{"compound": "Li3Co4Ni2Ge3", "space_group": "#44", "method": "PBEsol", "bulk modulus B0 [GPa]": 167}